Calculated properties

Crystal; System; Method; Remark; log10 of the uptake rate ratio of W(110) to SiOCH at 150 °C; log10 of the uptake rate ratio of W(110) to SiOCH at 250 °C; log10 of the uptake rate ratio of W(110) to SiOCH at 350 °C
clean W(110) vs. SiOCH modelled as methylated a-SiO2 with 2.8 Si-CH3/nm² and 1.4 OH/nm²; "initial uptake of tetrakis(dimethylamido)hafnium after the inhibitor 3-hexyne (100 Pa; a layer with a one-molecule gap in each cell wherever it stays), precursor gas at 10 Pa"; transition-state theory on r²SCAN+rVV10 (no better than guessing on published processes); "this method missed its lab check on sticking probabilities; first steps on ideal surfaces, not a film's selectivity; one patch of a glass that a learned potential made; the slab may have a lower form; this approach missed its lab check on selectivity; uptake on SiOCH may be too high; uptake on W(110) is rough"; -7.4; -8.1; -8.4